First-principles data

| compound | functional | remark | result |
|---|---|---|---|
| tetragonal HfH₂(101)/cubic V₃Ge(111) stack | r²SCAN+rVV10 | - | work of separation 3.34 J m⁻²; closest atomic contact across the interface 1.78 Å; junction contact potential -0.201 eV |
| P6422 TaSi2(0001) on P4/nmm LaCuOS(102), fit 3 | r²SCAN+rVV10 | this method failed a lab check: work of separation | work of separation 1.64 J m⁻² |
| cubic YPd₃(111)/fcc Cu(111) stack, lattice match 2 | r²SCAN+rVV10 | - | work of separation 3.14 J m⁻²; closest atomic contact across the interface 2.44 Å; junction contact potential -0.785 eV |
| hexagonal Tm(0001)/bixbyite-type Pr₂O₃(110) stack | r²SCAN+rVV10 | this method failed a lab check: work of separation | work of separation 1.78 J m⁻² |
| rhombohedral ZnSnF₆(01-12)/rhombohedral Al₂O₃(11-23) stack | r²SCAN+rVV10 with HSE06 band edges | - | VBO (ZnSnF₆ relative to Al₂O₃) -4.17 eV; CBO (ZnSnF₆ relative to Al₂O₃) -6.04 eV |
| hexagonal NiAs(10-10)/orthorhombic Bi₂TeO₅(100) stack | r²SCAN+rVV10 with HSE06 band edges | this method failed a lab check: a barrier's change between two metals on one substrate | Schottky barrier to the conduction band 0.880 eV; Schottky barrier to the valence band 2.21 eV |
| hexagonal YSi₂(11-20)/hexagonal BaAgSb(10-10) stack | r²SCAN+rVV10 | this method failed a lab check: work of separation | work of separation 0.815 J m⁻² |
| body-centered cubic K(110)/rhombohedral LaAlO₃(11-20) stack | r²SCAN+rVV10 with HSE06 band edges | this method failed a lab check: a barrier's change between two metals on one substrate | Schottky barrier to the conduction band 0.494 eV; Schottky barrier to the valence band 4.75 eV |
| tetragonal BaTiO₃(100)/cubic InP(110) stack | r²SCAN+rVV10 with HSE06 band edges | - | VBO (BaTiO₃ relative to InP) -1.97 eV; CBO (BaTiO₃ relative to InP) -0.0640 eV |
| hexagonal C(0001)/rhombohedral RbLaS₂(10-14) stack, lattice match 2 | r²SCAN+rVV10 | - | closest atomic contact across the interface 3.38 Å; dipole-induced potential shift at the interface -0.296 eV |
| AlGaAs₂(110)–Pd₂Ge interface | r²SCAN | - | interface energy 0.914 J m⁻² |
| CdBr2 on InSe | HSE06 with r²SCAN's spin-orbit shift | - | calculated Eg(InSe) 2.39 eV; calculated Eg(CdBr₂) 4.38 eV |
| single-layer GeS on a Co(10-10) electrode | r²SCAN+rVV10 | the sheet didn't stay whole | unrelaxed work of adhesion 2.78 J m⁻²; interfacial spacing 1.61 Å; contact work function 4.86 eV; VL shift on addition of the two-dimensional layer -0.722 eV |
| P63mc BeO(0001)A on P63/mmc WS2(0001) | r²SCAN+rVV10 with HSE06 band edges | - | VBO (BeO relative to WS₂) -2.11 eV; CBO (BeO relative to WS₂) 5.98 eV |
| BL Al₂Te₃ | r²SCAN+rVV10 | - | out-of-plane interlayer force constant per unit area 37.6 GPa/nm; shear stiffness Ks 8.88 GPa/nm; vertical separation Δz from the lower layer's top atom to the upper layer's bottom atom 2.91 Å |
| F-43m ErNiSb(110) on I-42d CuInS2(110) | r²SCAN+rVV10 | - | work of separation 1.46 J m⁻²; closest atomic contact across the interface 2.29 Å; dipole-induced potential shift at the interface -1.13 eV |
| orthorhombic YCrO₃(100)/rhombohedral B₆P(10-11) stack | r²SCAN+rVV10 | - | closest atomic contact across the interface 1.45 Å; dipole-induced potential shift at the interface -2.44 eV |
| rutile-type IrO₂(100)/tetragonal AlInP₂(100) [zincblende (110)] stack, lattice match 2 | r²SCAN+rVV10 | - | closest atomic contact across the interface 1.73 Å; dipole-induced potential shift at the interface 0.925 eV |
| body-centered cubic Li(111)/hexagonal ZrB₂(0001) stack, lattice match 4 | r²SCAN+rVV10 | - | work of separation 4.48 J m⁻²; closest atomic contact across the interface 2.26 Å; junction contact potential -3.27 eV |
| hexagonal HfB₂(10-11)/tetragonal AcOBr(001) stack | r²SCAN+rVV10 with HSE06 band edges | this method failed a lab check: a barrier's change between two metals on one substrate | Schottky barrier to the conduction band 1.44 eV; Schottky barrier to the valence band 3.74 eV |
| Rh(001) on LaPO4(010) (monazite structure) | r²SCAN+rVV10 | this method failed a lab check: a work of adhesion's change between two substrates | work of separation 0.860 J m⁻²; Wad (capped at 2γ_metal) 0.856 J m⁻²; wetting angle 136 deg |
| film of Ru(0001) on baddeleyite-structured HfO₂(001) | r²SCAN+rVV10 | this method failed a lab check: a work of adhesion's change between two substrates | work of separation 1.64 J m⁻²; Wad (capped at 2γ_metal) 1.64 J m⁻²; wetting angle 120 deg |
| Fm-3m Pb(111) on P63/mmc MoS2(0001) | r²SCAN+rVV10 with HSE06 band edges | this method failed a lab check: a barrier's change between two metals on one substrate | Schottky barrier to the conduction band 0.346 eV; Schottky barrier to the valence band 1.10 eV |
| tetragonal Ba₂Nb₅O₉(001)/cubic Rb₂O(111) stack | r²SCAN+rVV10 | - | closest atomic contact across the interface 1.87 Å; dipole-induced potential shift at the interface 2.47 eV |